Simulation summary

Formula	Symmetry	System	Functional	Result
AgInSeTe	I212121	-	PBEsol	lowest zone-centre optic mode frequency (negative when imaginary) 27.31 cm⁻¹
AlB2N3	No. 115	pressurized to 4.5 GPa	MS1	atomic volume 7.2 Å3/atom